First-principles data

HSE06 run on TiIr₂Al₈ in #71, Ag atom occupying an Ir lattice site, 1/6 substitution finished: substitutional energy = 2.84 eV
WC run on Ga₃Al₄P₇ in #44, Zn atom occupying an Al lattice site (site 1 of 2), 1/8 substitution (remark: doubtful: it includes the strain energy of another functional's geometry) finished: substitutional energy = 1.63 eV
PBEsol run on aluminum arsenide, Li atom occupying an Al lattice site, 1/16 substitution finished: substitutional energy = 1.99 eV
HSE06 run on Mg2ZnGa9 in P4/mmm, Cd substituting for Ga (site 3 of 4), 1 in 18 (remark: doubtful: it includes the strain energy of another functional's geometry) finished: substitutional energy = 0.18 eV
HSE06 run on HfNi₂Si₂ in #139, Sb atom occupying a Ni lattice site, 1/10 substitution finished: substitutional energy = 3.91 eV
r2SCAN+SOC run on YCo₂AlC in #63, Hf atom occupying an Y lattice site, 1/6 substitution finished: substitutional energy = 0.37 eV
PET-MAD-S 1.6 (machine-learned potential) run on Pt3Al in Pm-3m, In substituting for Pt, 1 in 24 finished: substitutional energy = -0.08 eV
AM05 run on Cu₃SbSe₄ in #31, Bi atom occupying a Se lattice site (site 1 of 3), 1/16 substitution (remark: doubtful: it includes the strain energy of another functional's geometry) finished: substitutional energy = 0.96 eV
LDA run on CaPtAs in #26, Hf atom occupying a Ca lattice site (next to 4 As and 6 Pt), 1/8 substitution (remark: doubtful: it includes the strain energy of another functional's geometry) finished: substitutional energy = 0.81 eV
MACE-MPA-0 (machine-learned potential) run on TlSbSe₂ in #1, As atom occupying a Se lattice site (site 2 of 4), 1/24 substitution finished: substitutional energy = 1.15 eV
r2SCAN run on Mg4AuCu in I422, Ag substituting for Cu, 1 in 4 finished: substitutional energy = -0.08 eV
r2SCAN run on HfPdAgAl in #216, Pb atom occupying an Al lattice site, 1/8 substitution finished: substitutional energy = 1.17 eV